Simulation summary

We ran RPBE at r²SCAN's lattice on carbon incorporated on the phosphorus sublattice paired with tin incorporated on the indium sublattice in zinc-blende indium phosphide (space group F-43m) (charge 0, C3v symmetry, local vibrational mode: the 2nd highest of 2, 2-fold degenerate) and found that its harmonic wavenumber (64-site cell, one k-point) is 499 cm-1. We ran r²SCAN on r²SCAN+rVV10 geometries on the reaction Ge-Se + NH3 → Ge-NH2 + H-Se of one molecule with one Ge-Se bond in amorphous GeSe2 network (at one 2.4 Å bond picked as typical, with the attacked Ge bonded to 4 Se, and the leaving Se to 2 Ge at an angle of 101° to the bond) (remark: barely checked against measurements; a learned potential made the glass; probably about 0.2 eV too low, to judge by coupled cluster on molecules; the highest of 2 saddles; a higher saddle may lie on the way) and found that its transition-state energy (relative to the free gas and the empty glass) is 1.66 eV and its activation barrier (from the molecule's lowest state beside the bond) is 1.06 eV. When N2H4* → NH2NH* + H* on Ru(0001) at an hfac precoverage of 1.3 nm⁻² (1.59 nm² cell, hfac: hexafluoroacetylacetonate) is calculated with optB88-vdW//rev-vdW-DF2 (remark: the same calculation in rev-vdW-DF2 missed its lab check on clean surfaces' barriers), the activation barrier from the adsorbed reactant is 1.22 eV and the reverse activation barrier from the separately adsorbed products is 1.56 eV. When the reaction Co(iPr-amd)2* → Co(iPr-amd)* + iPr-amd* on Si-terminated CoSi2(111) precovered with 2.0 N(CH3)2 per nm² (1.49 nm² cell, iPr-amd: N,N'-diisopropylacetamidinate) is calculated with harmonic transition-state theory on RPBE//rev-vdW-DF2 (remark: a lower path may have been missed; only an estimate, as no saddle converged; may be too fast, as any rise to the separated fragments isn't counted; may be bound too weakly, as this method favours another spin), the log10 of the reaction probability per collision from the gas (300 °C, if the layer doesn't block it) is -40.1. We ran r²SCAN-D4/SMD//B3LYP-D4 on the aqueous cleavage of the Ti-N bond of Ti(OOH)(OH)2-NHTi(OH)3 (a cluster model of titanium nitride in peroxide) by HCl (3 further explicit waters, etchant at 1 mol/L, its parts already together, a path on which the metal first binds the new group) (remark: this method missed its lab check; no saddle was found, so a constrained structure stands in for it; includes the metal's uptake of water; the metal may hold too few waters; forms with a further bridge, which can be much lower, were left out) and found that its Gibbs energy of the second transition state relative to the separated reactants (Ti-N breaks, 25 °C) is 16.3 kJ/mol. When the etch step (*Ge)2(*GeH)Ge(SH) + HF(g) + H2O(g) → (*Ge)(*GeH)GeF(SH) + *GeH + H2O(g) (HF breaking the Ge-Ge back bond, with H2O as the proton's relay) on (2×1)-reconstructed Ge(100) with SH/H-capped dimers (one of each per dimer), every SH on the same side of the row (at a site where one Ge atom starts bonded to S at 2.26, Ge at 2.45, Ge at 2.46, Ge at 2.50 Å, 1.28 nm² cell) is calculated with r²SCAN+rVV10 (remark: this method missed its lab check on barriers), the activation barrier (from the adsorbed state) is 1.89 eV, the transition-state energy (relative to the separated reactants) is 0.79 eV and the reverse barrier (from the adsorbed products) is 0.92 eV. When the gas-phase dissociative electron attachment e⁻ + SbH2(NHtBu) → SbH(NHtBu)⁻ + H is calculated with CCSD(T)//ωB97X-D3(BJ) (remark: not checked against measurements), the thermochemical threshold energy at 0 K is 1.50 eV. When the reaction O-H* + ZnMe2 → O-ZnMe* + CH4 (first ligand exchange) on α-cristobalite SiO2(101) slab with 4.9 single Si–OH groups per square nanometer of surface (1.63 nm² cell) is calculated with RPBE//r²SCAN+rVV10 (remark: not checked against measurements), the adsorption energy before reaction (negative if bound) is 0.20 eV, the reaction energy (from the separated reactants to the separated products) is -0.79 eV, the reaction energy (from the separated reactants to the adsorbed products, before desorption) is -0.68 eV and the desorption energy of the gaseous product is -0.11 eV. We ran r²SCAN on HSE06 geometries on copper incorporated on the yttrium sublattice in cubic yttrium oxide (charge +2, spin 1, on the Y site with 6 O at a mean 2.28 Å, about C1 symmetry, nucleus: Y with 6 O at 2.18 to 2.36 Å, 2.27 Å from the atom with the most spin) (remark: a lower, rearranged state exists) and found that its net spin on the atom (in its Voronoi cell) is -0.014 electrons. We ran r²SCAN+rVV10 on a shorted capacitor of tetragonal (P4mm) PbZr0.5Ti0.5O3 (001) between Ir-ended IrAl(001) electrodes (17 cation planes thick, ending in PbO, ordered alloy, CsCl-type IrAl strained to fit the film, abrupt single-domain model) (remark: the same calculation in HSE06 missed its lab check; the electrode is strained by up to 5.7%) and found that its electron barrier (interface that the polarization points away from) is 1.13 eV, its electron barrier (interface that the polarization points toward) is 1.32 eV, its hole barrier (interface that the polarization points away from) is 1.66 eV and its hole barrier (interface that the polarization points toward) is 1.48 eV. When lattice diffusion of Al in fcc Rh is calculated with RPBE (remark: the same calculation in r2SCAN missed its lab check), the energy of the substitutional Al above the most stable state of Al there is 0.00 eV and the energy of the pair of substitutional Al and a vacancy on Rh sites above the most stable state of Al there is 1.66 eV. We ran r²SCAN with HSE06 band edges on Er on Be's site in wurtzite BeO (space group P63mc) (with chemical potentials relative to the elements of 0 eV for Er and 0 eV for Be) (remark: an unsure finite-size correction; the guest's 4f shell is frozen; not checked against measurements) and found that its formation energy with Fermi level at valence band top (charge -3) is 32.83 eV, its formation energy with Fermi level at valence band top (charge -4) is 42.79 eV and its formation energy with Fermi level at valence band top (charge -5) is 52.36 eV.